Calculated properties

## Ge3C in R-3m, rhombohedral
DFT (r2SCAN) results
lowest optical phonon at the zone centre (negative if imaginary): 56.43 cm⁻¹

## VIr in Pm-3m, cubic
WC results
density of states within about 0.2 eV of the Fermi level: 1.583 states/eV per atom
mean Fermi velocity: 3.006 10⁵ m/s
spin polarisation near the Fermi level: 34.57 %
largest spin moment on one atom: 1.086 μB

## CdZn3S4 in R3m, rhombohedral
DFT (PBEsol) results
remark: without LO-TO splitting
highest zone-center phonon frequency: 341 cm⁻¹

## C14 ZrAl2 in P63/mmc
PET-OMat-S (machine-learned potential) results
volume: 17.7 Å³ per atom

## MnCu in P4/mmm, tetragonal, at the lattice parameters of MnPd
WC results
density of states within about 0.4 eV of the Fermi level: 0.653 states/eV per atom
largest spin moment on one atom: 3.672 μB

## SnPb3Ge2Si2 in C2, monoclinic
HISS results
remark: doubtful: it includes the strain energy of another functional's geometry
energy of mixing from Sn2GeSi and Pb2GeSi in the I212121 structure: 0.945 meV/atom

## VPd2Au in P4/mmm, tetragonal, uniaxially strained by -1.5% along [100]
DFT (PBEsol) results
density of states within about 0.2 eV of the Fermi level: 0.838 states/eV per atom
mean Fermi velocity: 4.327 10⁵ m/s
uniaxial stress, positive in tension: -4.122 GPa

## BaNiS3 in P6_3/mmc, hexagonal
PET-OMAD-S (machine-learned potential) results
elastic constant C11: 83.84 GPa
elastic constant C12: 37.73 GPa
elastic constant C13: 27.59 GPa
elastic constant C33: 77.44 GPa
elastic constant C44: -4.64 GPa